Task: estimate the DFT-r2SCAN result for Mg₃Sc₄Al (P4/mmm, No. 123).
Answer: DOS within ~0.2 eV of EF 0.848 states/eV per atom, arithmetic mean of the Voigt and Reuss shear moduli 36.67 GPa, Hill Young's modulus EH 90.78 GPa, c11 81.03 GPa, c12 44.56 GPa and c13 48.98 GPa

Task: estimate the OFR2 result for TiMoCo₄Ag₂ (P4̄m2, No. 115).
Answer: DOS within ~0.2 eV of EF 0.576 states/eV per atom

Task: estimate the v2-sregTM result for Sc₂NiGaO₆ (R3, No. 146) (cell parameters taken from Sc₂NiAlO₆).
Answer: DOS within ~0.2 eV of EF 0.302 states/eV per atom, spin polarization near EF 100 % and largest atomic spin magnetic moment 0.871 μB

Q: What does DFT-r2SCAN give for Mo₂Mn₃Al (Cmmm, No. 65)?
A: The DOS within ~0.2 eV of EF is 0.410 states/eV per atom.

Task: estimate the OFR2 result for Zr₄Ru₂NiGa (R3̄m, No. 166) (+1.6% uniaxial strain parallel to [0001]).
Answer: DOS within ~0.2 eV of EF 0.785 states/eV per atom

Q: What does HISS give for Ti₂CoPd₂Si₄ (P3̄m1, No. 164) (-0.8% uniaxial strain parallel to [112̄0])?
A: The DOS within ~0.2 eV of EF is 0.406 states/eV per atom, the E(ε) − E(0) is 0.251 meV per atom and the uniaxial stress σ (positive in tension) is -0.681 GPa.

Q: What does DFT-HSE06 give for Sn₃Be₂Se₄Te (R3m, No. 160) (cell parameters taken from Cd₃Be₂Se₄Te)?
A: The DOS within ~0.2 eV of EF is 0.205 states/eV per atom.

Task: estimate the DFT-PBEsol result for Zr₂Co₂Ni (Immm, No. 71) ((001) biaxial strain, ε∥ = +1.6%, ε⊥ = 0).
Answer: DOS within ~0.2 eV of EF 1.186 states/eV per atom, E(ε) − E(0) 8.364 meV per atom and half-trace of the in-plane stress tensor (compression negative) 5.581 GPa

Q: What does DFT-r2SCAN give for Ta₅W₂ (R3̄m, No. 166)?
A: The DOS within ~0.2 eV of EF is 0.904 states/eV per atom.

Q: What does DFT-PBEsol give for ScGe2 (Cmcm) (+1.12% shear strain between [100] and [001])?
A: The DOS within ~0.2 eV of EF is 0.381 states/eV per atom, the E(ε) − E(0) is 0.682 meV per atom and the shearing stress is 1.082 GPa.

Q: What does BEEF-vdW give for Pd₄CuGa (C2/m, No. 12)?
A: The DOS within ~0.2 eV of EF is 0.365 states/eV per atom.

When unstrained Mn3Ge (hexagonal, P63/mmc) is measured, the ordered moment is 2 μB (for Mn, neutron diffraction).
Q: What does LAK give for hexagonal Mn₃Ge (uniaxial ε_[0001] = +1.5%, ε⊥ = 0)?
A: The DOS within ~0.2 eV of EF is 0.682 states/eV per atom, the spin polarization near EF is -42.60 % and the largest atomic spin magnetic moment is 3.668 μB.

Task: estimate the r²SCAN+D3(BJ) result for VHf₂SSe₅ (Cm, No. 8).
Answer: DOS within ~0.2 eV of EF 0.391 states/eV per atom, spin polarization near EF 67.37 % and largest atomic spin magnetic moment 1.456 μB

Q: What does r²SCAN+SOC give for theta-TaN ([11̄00]–[112̄0] shear strain: +2.25%)?
A: The DOS within ~0.2 eV of EF is 0.019 states/eV per atom.

Task: estimate the DFT-HSE06 result for LaAu2Cd2 (I4/mmm).
Answer: DOS within ~0.2 eV of EF 0.455 states/eV per atom, arithmetic mean of the Voigt and Reuss shear moduli 25.61 GPa, Hill Young's modulus EH 69.22 GPa, c11 97.44 GPa, c12 70.70 GPa and c13 58.75 GPa

Q: What does DFT-r2SCAN give for Mo₅Fe₃Ni₂ (Cm, No. 8) (external pressure of 10 GPa)?
A: The DOS within ~0.2 eV of EF is 0.834 states/eV per atom, the spin polarization near EF is -16.36 % and the largest atomic spin magnetic moment is 2.731 μB.

Experimentally, unstrained Fe0.5Ni0.5 (alloy, Fm-3m) has an ordered moment of 2.54 μB (single crystal, for Fe, 300 K, disordered, neutron scattering).
Task: estimate the r²SCAN+SOC result for tetrataenite (NiFe) ([001]–[110] shear strain: +6.75%).
Answer: DOS within ~0.2 eV of EF 0.566 states/eV per atom, largest atomic spin magnetic moment 2.856 μB and largest magnitude of the atomic orbital moment μL 0.041 μB

Q: What does DFT-r2SCAN give for Sn₄Se₅ (I4/m, No. 87)?
A: The DOS within ~0.2 eV of EF is 0.460 states/eV per atom.

Task: estimate the WC result for HfMnGaC (P6̄m2, No. 187).
Answer: DOS within ~0.2 eV of EF 0.594 states/eV per atom, spin polarization near EF -22.10 %, largest atomic spin magnetic moment 1.281 μB, magnetocrystalline anisotropy K per atom (K > 0 for an easy axis) -0.122 meV per atom, magnetocrystalline anisotropy energy density (positive for an easy axis) -1.487 MJ/m³ and μ_orb of the most magnetic element 0.015 μB

Task: estimate the DFT-r2SCAN result for ordered NiMoSi₁.₅Ge₀.₅ (P4mm, No. 99).
Answer: DOS within ~0.2 eV of EF 0.682 states/eV per atom

Q: What does DFT-HSE06 give for TaFeRh₆ (P4/mmm, No. 123)?
A: The DOS within ~0.2 eV of EF is 0.392 states/eV per atom, the spin polarization near EF is 8.16 % and the largest atomic spin magnetic moment is 3.666 μB.

Q: What does DFT-PBEsol give for PtNiCu₂Al₆ (P3m1, No. 156) (+0.5% biaxial strain parallel to (0001))?
A: The DOS within ~0.2 eV of EF is 0.195 states/eV per atom, the E(ε) − E(0) is 0.601 meV per atom and the half-trace of the in-plane stress tensor (compression negative) is 1.377 GPa.

Q: What does LAK give for ordered Al₀.₅Ga₀.₅Br₃ (Fm3̄m, No. 225)?
A: The DOS within ~0.2 eV of EF is 0.393 states/eV per atom.

Q: What does DFT-r2SCAN give for LaZr₂Ge (Cmcm, No. 63)?
A: The DOS within ~0.2 eV of EF is 1.070 states/eV per atom, the arithmetic mean of the Voigt and Reuss shear moduli is 23.14 GPa, the Hill Young's modulus EH is 61.96 GPa, the polycrystalline Poisson's ratio ν (Hill average) is 0.339, the longitudinal wave speed cL in a polycrystal is 3.834 km s⁻¹ and the speed of sound (shear waves, polycrystal) is 1.894 km s⁻¹.